Computed values

According to DFT-PBEsol, tetragonal Na2GeMoN4 (space group I-4) (uniaxial [001] strain of -0.8%) has a lowest zone-centre optic mode frequency (negative when imaginary) of 125.6 cm⁻¹, an average ε_∞ of 5.659, a n_avg (long-wavelength limit, mean over directions) of 2.379 and a linear birefringence (e-ray index minus o-ray index) of 0.014.

According to DFT (LDA), hexagonal In3N2As (space group P63mc) has a formation energy from the elements of -0.01 eV atom⁻¹.

According to hybrid DFT (HSE06), orthorhombic MnIr2 (space group Cmmm) (uniaxial [010] strain of +1.2%) has a calculated band-gap energy of 0.00 eV.

At the DFT-PBEsol level, tetragonal YTi2Mn3 (space group P4/mmm) shows a formation energy from the elements of 0.00 eV atom⁻¹.

At the PET-OMat-S (machine-learned potential) level, CaHfN2 (space group P4/nmm) shows a volume per atom of 15.9 Å3/atom.

According to hybrid DFT (HSE06), Cs2SiP2 (space group Ibam) has a calculated minimum vertical band gap of 2.425 eV.

According to r²SCAN+rVV10, SrPb3O4 (space group Pm) has a conduction-band effective mass of 0.35 m0.

According to DFT (r2SCAN), CaGeF4 (space group Amm2) has an ε_s of 15.6.